Simulation summary

barium yttrium palladium selenide (BaYPdSe$_{3}$) (Pnma, No. 62) by HSE06 -> calculated band gap 0.00 eV
Ra2AgO3 (Immm) by r2SCAN -> field gradient Vzz (Ag) 16.6 ×10²¹ V/m², field gradient's asymmetry (Ag) 0.42, field gradient Vzz (Ra) -6.10 ×10²¹ V/m², field gradient's asymmetry (Ra) 0.02
V$_{3}$SbO$_{9}$ (Cc, No. 9) by r2SCAN -> electron density of states mass 1.9 m_e, effective density of conduction states at 300 K 6.7e+19 per cm³, distance to the next conduction band 0.15 eV, hole mass 8.6 m_e, hole density of states mass 11 m_e, effective density of valence states at 300 K 9.1e+20 per cm³
Ti$_{2}$V$_{2}$Mo intermetallic (C2/m, No. 12) by r2SCAN -> elastic constant (C11) 210 GPa, elastic constant (C12) 67.2 GPa, elastic constant (C13) 97.0 GPa, elastic constant (C22) 221 GPa, elastic constant (C23) 94.9 GPa, elastic constant (C33) 208 GPa
Rb2NaCo(CN)6 (P21/c) by r2SCAN -> mean electron effective mass 30.00 m_e
CaTa6Sn6 (P6/mmm) by r2SCAN -> quadrupole coupling size (Ta) 2388 MHz, highest NQR line (Ta) 460 MHz
RaSbO$_{2}$At (Cmcm, No. 63) by r2SCAN+rVV10 -> formation energy -1.96 eV/atom
scandium hafnium nickel antimonide (ScHfNi$_{2}$Sb$_{2}$) (I$\bar{4}$2d, No. 122) by r2SCAN -> mean Bader charge (Sc) 1.52 e, mean Bader charge (Hf) 1.58 e, mean Bader charge (Ni) -0.86 e, mean Bader charge (Sb) -0.68 e
TiBa$_{2}$Se$_{3}$S (Immm, No. 71) by r2SCAN+rVV10 -> absorption of a small sphere in water (400 to 700 nm) 21 μm²/μm³, absorption of a small sphere in water (700 to 1350 nm) 3.0 μm²/μm³
ZrCo$_{4}$Ni intermetallic (F$\bar{4}$3m, No. 216) by r2SCAN -> reflectance (450 nm) 62 %, reflectance (550 nm) 57 %, reflectance (633 nm) 58 %, reflectance (650 nm) 58 %
CrMgON (P4/mmm, No. 123) by r2SCAN -> reflectance (450 nm) 32 %, reflectance (550 nm) 26 %, reflectance (633 nm) 24 %, reflectance (650 nm) 24 %
SnNb$_{4}$C$_{2}$S (P$\bar{6}$m2, No. 187) by r2SCAN -> elastic constant (C11) 280 GPa, elastic constant (C12) 97.7 GPa, elastic constant (C13) 144 GPa, elastic constant (C33) 292 GPa, elastic constant (C44) 103 GPa
C$_{4}$H$_{10}$SeSn (P2$_{1}$/c, No. 14) by HSE06 -> calculated band gap 4.11 eV
Yb(O2)F2 (C2/m) by r2SCAN+rVV10 -> calculated band gap 0.24 eV
ZrSe$_{2}$S (P2$_{1}$/m, No. 11) by r2SCAN+rVV10 shifted to the HSE06 gap -> refractive index at long wavelengths 2.95, electronic permittivity 8.69, refractive index at 589 nm 3.36, birefringence at long wavelengths 0.394, birefringence at 589 nm 0.630, onset of direct absorption at 1 per μm 1.77 eV
CeLiTeSe (R3m, No. 160) by r2SCAN+rVV10 shifted to the HSE06 gap -> refractive index at 589 nm (across c) 2.65, refractive index at 589 nm (along c) 2.54